According to DFT (r2SCAN), PbSnRh₆ (C2/m, monoclinic) (ordered variant in C2/m) has an electronic density of states near the Fermi level (within about 0.4 eV) of 1.062 states/eV per atom and a relative energy E_rel (reference: Cmmm ordering) of -2.227 meV/atom.
At the rev-vdW-DF2 level, Pt₂V₂Se₅Te₃ (P3m1, trigonal) (ferromagnetic) shows an electronic density of states near the Fermi level (within about 0.4 eV) of 0.547 states/eV per atom, a degree of spin polarisation around E_F of 62.97 % and a max. atomic spin moment m_s of 1.479 μB.
At the hybrid DFT (HSE06) level, NiPd₂Fe₈Mn (Pmm2, orthorhombic) (uniaxial strain ∥ [001]: +1.2%) shows an electronic density of states near the Fermi level (within about 0.4 eV) of 0.345 states/eV per atom, a degree of spin polarisation around E_F of -50.33 % and a max. atomic spin moment m_s of 3.654 μB.
According to DFT (PBEsol), Sr3TiFe2O9 (P4/mmm) (+0.8% uniaxial strain along [110]) has an electronic density of states near the Fermi level (within about 0.4 eV) of 0.204 states/eV per atom, a degree of spin polarisation around E_F of -33.20 %, a max. atomic spin moment m_s of 2.671 μB, an energy difference ΔE with respect to the unstrained lattice of 0.539 meV/atom and a σ (uniaxial, tension positive) of 2.133 GPa.
At the mBEEF level, Pt3AuSn8 (R-3) (at 4.5 GPa) shows an electronic density of states near the Fermi level (within about 0.4 eV) of 0.465 states/eV per atom.
According to DFT (LDA), ThCr2Si2-type Co₂NpSi₂ has an electronic density of states near the Fermi level (within about 0.4 eV) of 1.680 states/eV per atom and a max. atomic spin moment m_s of 3.009 μB.
According to DFT (r2SCAN), Cu₂ZnGeS₄ (CZGS) (Ama2, orthorhombic) (-0.75% equibiaxial strain in (100)) has an electronic density of states near the Fermi level (within about 0.4 eV) of 0.310 states/eV per atom, an energy difference ΔE with respect to the unstrained lattice of 0.745 meV/atom and a mean in-plane stress σ_∥ (positive = tensile) of -0.677 GPa.
At the revTPSS level, Ag2ZnO4 (Fd-3m) (remark: doubtful: a missing or small moment may come from starting with too little spin, or none) shows an electronic density of states near the Fermi level (within about 0.4 eV) of 1.018 states/eV per atom.
At the DFT (PBEsol) level, V₄NiCoSe₈ (P1̄, triclinic) (P = 10 GPa) shows an electronic density of states near the Fermi level (within about 0.4 eV) of 0.658 states/eV per atom.
At the hybrid DFT (HSE06) level, FeIr2Zn (R-3m) (spins up-up-down-down) (remark: doubtful) shows an electronic density of states near the Fermi level (within about 0.4 eV) of 0.381 states/eV per atom and an energy difference E − E(ferromagnetic start) of 104.6 meV per Fe atom.
According to r2SCAN+SOC, Bi₂Ti₃ScP₂ (P3m1, trigonal) (P3m1-ordered, unlike-pair fraction 24%) (remark: doubtful: a label or description may not fit the structure that was computed) has an electronic density of states near the Fermi level (within about 0.4 eV) of 0.638 states/eV per atom.
According to hybrid DFT (HSE06), Ni₇Fe₂Mn₅ (P4/mmm, tetragonal) (+1.2% equibiaxial strain in (001)) has an electronic density of states near the Fermi level (within about 0.4 eV) of 0.162 states/eV per atom, a degree of spin polarisation around E_F of 41.15 % and a max. atomic spin moment m_s of 4.014 μB.
According to WC, Ba3Bi2O7 (I4/mmm) has an electronic density of states near the Fermi level (within about 0.4 eV) of 0.141 states/eV per atom.
According to DFT (PBEsol), Cu₆Pt₃NiSc₆ (P6̄, hexagonal) (P = 3 GPa) has an electronic density of states near the Fermi level (within about 0.4 eV) of 0.690 states/eV per atom.
At the optPBE-vdW level, Ag₄Y₃LaO₄ (I4mm, tetragonal) (-2% equibiaxial strain in (100)) shows an electronic density of states near the Fermi level (within about 0.4 eV) of 0.208 states/eV per atom.
According to DFT (PBEsol), Ta8Co2AlGa (P422) (-2% biaxial strain in the (001) plane) has an electronic density of states near the Fermi level (within about 0.4 eV) of 0.777 states/eV per atom, an energy difference ΔE with respect to the unstrained lattice of 17.54 meV/atom and a mean in-plane stress σ_∥ (positive = tensile) of -8.911 GPa.
According to hybrid DFT (HSE06), Al₃Ir₆Y₂B (P6̄m2, hexagonal) has an electronic density of states near the Fermi level (within about 0.4 eV) of 0.335 states/eV per atom.
According to SCAN+rVV10, Al₆VTa (Cmmm, orthorhombic) (+2% equibiaxial strain in (010)) has an electronic density of states near the Fermi level (within about 0.4 eV) of 0.212 states/eV per atom.
At the DFT (r2SCAN) level, MgCu2O3 (Pmmn) shows an electronic density of states near the Fermi level (within about 0.4 eV) of 0.351 states/eV per atom.
According to hybrid DFT (HSE06), SnHg₅Se₄Te₂ (Pmm2, orthorhombic) has an electronic density of states near the Fermi level (within about 0.4 eV) of 0.307 states/eV per atom.
According to OFR2, AgMo₆Se₈ (R3̄, rhombohedral) has an electronic density of states near the Fermi level (within about 0.4 eV) of 0.574 states/eV per atom.
According to TM, W₃TaSe₅Te₃ (P3m1, trigonal) has an electronic density of states near the Fermi level (within about 0.4 eV) of 0.508 states/eV per atom.
According to hybrid DFT (HSE06), CrMoSb₄ (Cm, monoclinic) (+2.4% biaxial strain parallel to (001), zero out-of-plane strain) has an electronic density of states near the Fermi level (within about 0.4 eV) of 0.331 states/eV per atom and a max. atomic spin moment m_s of 3.635 μB.
At the DFT (PBEsol) level, BiAgPdBaSb (Pma2, orthorhombic) shows an electronic density of states near the Fermi level (within about 0.4 eV) of 0.391 states/eV per atom.
At the SCAN+rVV10 level, MoZnN₂ (P3̄m1, trigonal) shows an electronic density of states near the Fermi level (within about 0.4 eV) of 0.325 states/eV per atom.
According to DFT (LDA), L10 GaMn (uniaxial strain ∥ [110]: +1%) (remark: not the ground state) has an electronic density of states near the Fermi level (within about 0.4 eV) of 1.269 states/eV per atom and a max. atomic spin moment m_s of 2.698 μB.
At the hybrid DFT (HSE06) level, Cu₃AsS₄ (Pmm2, orthorhombic) shows an electronic density of states near the Fermi level (within about 0.4 eV) of 0.325 states/eV per atom.
At the rVV10 level, C₁₀H₆As₄O₄ (Fmmm, orthorhombic) (+1.2% equibiaxial strain in (001)) shows an electronic density of states near the Fermi level (within about 0.4 eV) of 0.068 states/eV per atom, an energy difference ΔE with respect to the unstrained lattice of 0.156 meV/atom and a mean in-plane stress σ_∥ (positive = tensile) of 0.131 GPa.
At the rev-vdW-DF2 level, W₃TaS₈ (P6̄m2, hexagonal) (remark: doubtful) shows an electronic density of states near the Fermi level (within about 0.4 eV) of 0.188 states/eV per atom.
According to DFT (PBEsol), NpSi3 (P4/mmm) (+1.6% biaxial strain in the (001) plane) has an electronic density of states near the Fermi level (within about 0.4 eV) of 1.143 states/eV per atom, a max. atomic spin moment m_s of 2.494 μB, an energy difference ΔE with respect to the unstrained lattice of 6.858 meV/atom and a mean in-plane stress σ_∥ (positive = tensile) of 4.169 GPa.
At the DFT (PBEsol) level, SnVO₄ (I4₁md, tetragonal) (FM configuration) shows an electronic density of states near the Fermi level (within about 0.4 eV) of 0.346 states/eV per atom, a degree of spin polarisation around E_F of 96.54 % and a max. atomic spin moment m_s of 1.001 μB.
At the r2SCAN+rVV10 level, CrNbSe₅ (P2₁/m, monoclinic) shows an electronic density of states near the Fermi level (within about 0.4 eV) of 0.232 states/eV per atom, a degree of spin polarisation around E_F of 36.96 % and a max. atomic spin moment m_s of 3.054 μB.